Computed values

At the r²SCAN level, the (11-21) surface of Sm2Zn6Ge3 (P-62m) (ending in 4 Zn over Zn) shows a work function Φ of 3.9 eV.

At the r2SCAN+rVV10 level, C7H7ClCoN2O4 (#15) shows a C–H nearest-neighbor distance of 1.08 Å, a C–O nearest-neighbor distance of 1.25 Å, a C–N nearest-neighbor distance of 1.33 Å, a Co–O nearest-neighbor distance of 2.02 Å and a Co–Cl nearest-neighbor distance of 2.59 Å.

According to r²SCAN, a self-trapped hole (STH) in YBi(PO4)2 (#119) has a self-trapping energy of 0.34 eV, an energy level above the valence band maximum of 1.34 eV and an energy cost of the lattice distortion of 1.00 eV.

According to r2SCAN with HSE06 band edges, an interstitial copper atom in triclinic WO3 (#2) (remark: further charges may be stable) has a no. of unpaired electrons for defect charge +3 of 0.00, a no. of unpaired electrons for defect charge +2 of 1 and a no. of unpaired electrons for defect charge +1 of 0.00.

At the r2SCAN+rVV10 with HSE06 band edges level, a scandium self-interstitial in spinel CdSc2Se4 (remark: further charges may be stable) shows an ε(+3/+2) − E_v of 1.02 eV, an E_c − ε(+3/+2) of 0.34 eV, an ε(+2/+1) − E_v of 1.14 eV and an E_c − ε(+2/+1) of 0.22 eV.

At the HSE level, the Sr3Ti2VO9(110) surface (#12) (half a layer of O termination above SrVO, from the bulk band edges) shows an electron affinity of 4.2 eV.

At the HSE level, antisite boron on the sulfur sublattice in CaB4S7 (#31) (site 4b, x/a = 0.24, y/b = 0.84, z/c = 0.51) (remark: further charges may be stable) shows an ε(−1/−2) − E_v of 3.11 eV, an E_c − ε(−1/−2) of 0.67 eV, an ε(−2/−3) − E_v of 3.75 eV and an E_c − ε(−2/−3) of 0.03 eV.

At the r²SCAN level, the FeIr2(010) surface (#63) (Ir termination above Ir) shows a work function Φ of 5.4 eV.

At the r²SCAN level, the (110) surface of Li4TaO5 (I4/m) (ending in Li over O) shows a vertical relaxation of surface lithium (negative towards the centre of the slab) of -0.04 Å.

At the r2SCAN+rVV10 level, a disordered solid solution of CdSe0.1Te0.9 (#186) shows a mean atomic volume of 34 Å3/atom.

According to r2SCAN+rVV10, VBSe3 (#148) has an exfoliation energy normalised by in-plane area of 24.3 meV Å⁻², a layer exfoliation energy (ΔE_exf) of 76 meV per atom, a monolayer density of states at the Fermi level of 0.45 per eV per atom, a monolayer work function of 6.07 eV and a net moment μ_net of the free-standing layer of 1.08 μB per formula unit.

According to r2SCAN with HSE06 band edges, S on Cl's site in NdOCl (P4/nmm) (in the growth that favours it most) (remark: further charges may be stable) has a defect formation energy ΔH_D,q (q = +3, E_F = E_V) of -3.61 eV, a defect formation energy ΔH_D,q (q = +2, E_F = E_V) of -1.77 eV, a defect formation energy ΔH_D,q (q = +1, E_F = E_V) of -0.52 eV, a defect formation energy ΔH_D,q (q = 0, E_F = E_V) of 1.36 eV and a defect formation energy ΔH_D,q (q = -1, E_F = E_V) of 3.30 eV.

At the r2SCAN+rVV10 with HSE06 band edges level, N on S's site in Hf3ZrS8 (R-3m) (site 18h at 0.17 0.83 0.09, in the growth that favours it most) shows a defect formation energy ΔH_D,q (q = +1, E_F = E_V) of 2.06 eV, a defect formation energy ΔH_D,q (q = 0, E_F = E_V) of 2.01 eV and a defect formation energy ΔH_D,q (q = -1, E_F = E_V) of 2.04 eV.

According to r²SCAN, the YSc5N6(111) surface (#12) (Sc2N2 termination above YScN2) has a vertical relaxation of surface nitrogen (negative towards the centre of the slab) of -0.11 Å and a vertical relaxation of surface scandium (negative towards the centre of the slab) of -0.17 Å.

At the r2SCAN with HSE06 band edges level, interstitial Zn in ZnS (P3m1) (remark: further charges may be stable) shows a no. of unpaired electrons for defect charge +2 of 0.00, a no. of unpaired electrons for defect charge +1 of 1 and a no. of unpaired electrons for defect charge 0 of 0.00.

At the r²SCAN level, the (110) surface of Dy2Pd2In (P4/mbm) (ending in half a plane of In over Dy) shows an E_surf of 1.4 J/m2.